compound, system, method, remark, result
germanium (100) surface in the 2×1 reconstruction with one fluorine atom at each end of every dimer, "etch step (*Ge)2(*GeF)GeF + HF(g) → (*Ge)2GeF2 + *GeHF (HF breaking the Ge-Ge dimer bond), cell area 1.28 nm²", transition-state theory on r2SCAN+rVV10, this method missed its lab check on barriers, common logarithm of the rate coefficient in s⁻¹ for crossing the barrier from the adsorbed state at 25 °C -9.3; common logarithm of the rate coefficient in s⁻¹ for crossing the barrier from the adsorbed state at 250 °C 0.1; common logarithm of the rate coefficient in s⁻¹ for crossing the barrier from the adsorbed state at 600 °C 5.1
low-cristobalite SiO2(101) with 4.9 single silanol groups per square nanometre, "reaction O-V(NEtMe)3* → O-VH(NEtMe)2* + MeN=CHMe (β-hydride elimination; following O-H* + V(NEtMe)4 → O-V(NEtMe)3* + HNEtMe; the grafted V is bonded to one O of the surface), 1.63 nm² supercell", transition-state theory on RPBE//r2SCAN+rVV10, not checked against measurements, log10 of the rate constant in s⁻¹ at 100 °C -11.9; log10 of the rate constant in s⁻¹ at 200 °C -6.8; log10 of the rate constant in s⁻¹ at 300 °C -3.4; log10 of the rate constant in s⁻¹ at 400 °C -1.1
Si(111) with a single hydrogen atom chemisorbed on each first-layer silicon atom, "etch step (*Si)GeCl3 + HF(g) + H2O(g) → *SiH + GeCl3F(g) + H2O(g) (HF breaking the last Ge-Si back bond, with H2O as the proton's relay), cell area 1.15 nm²", transition-state theory on r2SCAN+rVV10, this method missed its lab check on barriers, common logarithm of the rate coefficient in s⁻¹ for crossing the barrier from the adsorbed state at 25 °C -30.7; common logarithm of the rate coefficient in s⁻¹ for crossing the barrier from the adsorbed state at 250 °C -13.0; common logarithm of the rate coefficient in s⁻¹ for crossing the barrier from the adsorbed state at 600 °C -3.6
(0001) surface of β-Si3N4 covered with NH2 (6.0 nm⁻²) and NH (6.0 nm⁻²), "reaction N-Zr(NH2)(NMe2)2* + NH3 → N-Zr(NH2)2(NMe2)* + HNMe2 (co-reactant's ligand exchange; following N-H* + Zr(NMe2)4 → N-Zr(NMe2)3* + HNMe2 and then N-Zr(NMe2)3* + NH3 → N-Zr(NH2)(NMe2)2* + HNMe2; the grafted Zr is bonded to one NH and one NH2 of the surface), cell area 1.50 nm²", transition-state theory on HSE06-D3(BJ)//r2SCAN+rVV10, r2SCAN+rVV10 missed its lab check on barriers; the products lie above the transition state, common logarithm of the rate coefficient in s⁻¹ for reaction from the adsorbed state at T = 300 °C 6.8; common logarithm of the rate coefficient in s⁻¹ for reaction from the adsorbed state at T = 400 °C 7.7